DFT results

Compound & Space group & System & Functional & Remark & Result & measured \\
\hline
Hf4AgCu & P4/mmm & - & SevenNet-0 (machine-learned potential) & without LO-TO splitting & highest-frequency Γ mode without LO–TO splitting 149 cm-1 & - \\
B$_6$N$_5$P & Pmm2 & - & GGA-PBEsol & without LO-TO splitting & highest-frequency Γ mode without LO–TO splitting 1159 cm-1 & - \\
NiSi & Fm-3m & - & r²SCAN & - & E$_{form}$ 0.12 eV per atom & NiSi (Pnma): formation enthalpy -89.6 kJ/mol (298 K) \\
WCaBa$_2$O$_6$ & C2/m & under uniaxial strain of -1% in the [001] direction & rev-vdW-DF2 & - & strain energy 0.837 meV atom⁻¹; σ$_{uniaxial}$ (tensile > 0) -1.789 GPa & - \\
SnCdCu$_2$S$_2$Te$_2$ & C2 & - & PBEsol+D3(BJ) & doubtful: it includes the strain energy of another functional's geometry & E$_{form}$ -0.25 eV per atom & - \\
In2Pd3Zn & P4/mmm & - & GGA-PBEsol & - & compression modulus 147 GPa & - \\
ordered Cs$_{0.25}$K$_{0.25}$Rb$_{0.5}$MgP & I4mm & - & PET-OMat-S (machine-learned potential) & - & elastic tensor component C$_{44}$ 13.29 GPa; Poisson's ratio (Hill) 0.188; isotropic aggregate V$_P$ 4.017 km s⁻¹; transverse wave speed c$_T$ in a polycrystalline solid 2.491 km s⁻¹; Debye temperature Θ$_D$ from the average sound velocity 270.1 K & - \\
InCoIrTi & F-43m & - & r²SCAN & - & lowest zone-centre optic mode frequency (negative when imaginary) 159.0 cm-1 & - \\
ordered LiSr$_{0.5}$Ca$_{0.5}$Bi & P-3m1 & - & GGA-PBEsol & - & lowest zone-centre optic mode frequency (negative when imaginary) 64.12 cm-1 & - \\
Cs & R-3m & - & TM & - & ρλ figure of merit for basal-plane transport 29.35 10⁻¹⁶ Ω m²; (ρλ)_c 28.75 10⁻¹⁶ Ω m² & - \\
wurtzite CdS & P63mc & -1% uniaxial strain along [11-20] & RS-DDH & - & theoretical minimum direct band gap 2.260 eV & unstrained CdS (wurtzite, P63mc): band gap 2.42 eV (at Γ) \\
HgGaI4 & P-1 & - & LDA & - & cell volume per atom 34.4 Å³ per atom & - \\